Simulation summary

| Formula | Space group | Functional | Highest vibration at Γ, without the longitudinal shift [cm⁻¹] | Lowest optical vibration [cm⁻¹] | Frequency of Ca in step with its own copies [cm⁻¹] |
|---|---|---|---|---|---|
| CaY<sub>5</sub>As<sub>4</sub> | P-3m1 | r2SCAN | 215 | 45 | 86 |